RhCd$_{2}$Zn$_{3}$ (#123); PET-OMat-S (machine-learned potential); volume: 17 A^3/atom
Rb2TiF6 (Fm-3m), on the lattice of Cs2TiF6; r2SCAN; computed direct gap E$_{g}$,dir: 5.596 eV
La2MnO4 (I4/mmm), at 16 GPa; MACE-MPA-0 (machine-learned potential) (remark: doubtful: it relaxed to a cell whose proportions differ from the given one's by over 8%); max. Γ phonon freq. (computed cell): 531.9 1/cm
Y$_{2}$IrAuC (#123); PBEsol; ρλ figure of merit for basal-plane transport: 18.18 10⁻¹⁶ Ω m²; out-of-plane (c-axis) ρλ product: 14.99 10⁻¹⁶ Ω m²; Hill-averaged Poisson ratio: 0.297; longitudinal acoustic velocity (polycrystalline average): 4.597 km s⁻¹; transverse acoustic velocity v$_{T}$ in polycrystalline form: 2.470 km s⁻¹; elastic Debye temperature θ$_{D}$: 309.3 K